Computed values

Calculations on W_Ga with added H near the a-SiO2/a-InGaZnO4 interface (2.7 Å into the amorphous InGaZnO4 from interface 1) with r2SCAN (remark: one site in one model; one charge is only metastable; the glass itself may hold the carrier; the passivant doesn't stay bonded at the defect; includes a wider rearrangement of the stack; an unsure charge correction; not checked against measurements) yield a thermodynamic charge-state transition energy (+4/+2) measured from the valence band top of amorphous InGaZnO4 of 2.26 eV.
Calculations on a Ga vacancy decorated with 2 H near the a-Al2O3/a-InGaZnO4 heterointerface (2.2 Å into the amorphous InGaZnO4 from interface 1) with TASK (remark: one site in one model; a metastable level in HSE06; the glass itself may hold the carrier; the passivant doesn't stay bonded at the defect; includes a wider rearrangement of the stack; an unsure charge correction; a broken-symmetry spin state; the same calculation in HSE06 missed its lab check) yield a thermodynamic charge-state transition energy (+5/+4) measured from the valence band top of amorphous InGaZnO4 of 0.39 eV.
With r2SCAN, we obtain for interstitial oxygen near the interface between amorphous HfO2 and the underlying amorphous InGaZnO4 (0.7 Å into the amorphous InGaZnO4 from interface 1, bonded to 1 In + 1 O at charge +1, bonded to 1 Ga + 1 In + 1 Zn at charge -2) (remark: one site in one model; the glass itself may hold the carrier; includes a wider rearrangement of the stack; the defect moves or rebonds away from this site; not converged with the cell's size; its depth differs with its charge; the same calculation in HSE06 missed its lab check) a thermodynamic charge-state transition energy (0/-2) measured from the valence band top of amorphous InGaZnO4 of 1.50 eV.